| Compound | Space group | Method | Highest longitudinal-optic (LO) polar mode frequency [cm^-1] |
|---|---|---|---|
| rhombohedral BiMg2InO6 | R3, rhombohedral | r²SCAN | 647 |
| orthorhombic SmCrS3 | Pnma, orthorhombic | r2SCAN and PBEsol+U | 385 |
| LiBeN | P21/c | r²SCAN | 1148 |
| MnSc2S4 | Fd-3m | r2SCAN and PBEsol+U | 389 |
| CuVF6 | P-1 | r2SCAN and HSE06 | 786 |
| orthorhombic NaNpO2(CO3) | Pmn21, orthorhombic | r2SCAN and HSE06 | 1616 |
| orthorhombic SrLaCuSe3 | Cmcm, orthorhombic | r2SCAN and r2SCAN+rVV10 | 214 |
| MnPt3O8 | R-3m | r2SCAN+rVV10 and HSE06 | 667 |